## ZnTa [Imma]
DFT (r2SCAN) results
average volume per atom: 15.5 Å³/atom